Computed values

Q: What does r2SCAN meta-GGA give for tetragonal NiBaAsH in P4/nmm, no. 129?
A: The total magnetic moment per atom is 0.00 μ_B/atom.